DFT results

## HfC (hafnium carbide) (space group Fm$\bar{3}$m, #225), under uniaxial tension along [100], all other stress components relaxed
DFT-r2SCAN results
d(Hf–C) of the most stretched bond at tensile strain ε = 0%: 2.320 angstrom
d(Hf–C) of the most stretched bond at tensile strain ε = 1%: 2.344 angstrom
d(Hf–C) of the most stretched bond at tensile strain ε = 2.5%: 2.378 angstrom
d(Hf–C) of the most stretched bond at tensile strain ε = 5%: 2.436 angstrom
d(Hf–C) of the most stretched bond at tensile strain ε = 7.5%: 2.494 angstrom